Computed values

formula, case, method, remark, Arrhenius desorption activation energy of the intact molecule at 250 °C [eV], "log10[k_des,mol (s⁻¹)] at 150 °C", "log10[k_des,mol (s⁻¹)] at 250 °C", "log10[k_des,mol (s⁻¹)] at 350 °C"
non-crystalline HfO2 with 6.7 surface OH groups per square nanometer, "ZrCl4 adsorbed on a full inhibitor layer of (dimethylamino)trimethylsilane (bound by SiMe3(NMe2) + H* → SiC3H9* + C2H7N; 2.5 per nm²), less one molecule per cell,, 1.19 nm² supercell", transition-state theory on HSE06-D3(BJ)//r2SCAN+rVV10, not checked against measurements; one patch of a glass that a learned potential made; with estimated vibrations, 2.46, -10.2, -4.6, -0.8